Within RPBE//rev-vdW-DF2, CH3CH2OH(a) → CH3CHOH(a) + H(a) on the Ru(0001) surface with a preadsorbed fluorine density of 11.8 atoms/nm² (1.02 nm² cell) (remark: it binds differently on the clean surface) is found to have a ΔΔE_TS (covered − clean, each vs. gas phase) of 0.94 eV.
the dissociation of adsorbed H2O into adsorbed OH and H on Rh(211) with 1.7 preadsorbed Cp ligands per nm² (1.78 nm² cell) was studied in rev-vdW-DF2 (remark: this method missed its lab check on clean surfaces' barriers; the search may have missed a lower arrangement of the layer; the clean surface's cell may differ in width), where its ΔΔE_TS (covered − clean, each vs. gas phase) equals 0.08 eV.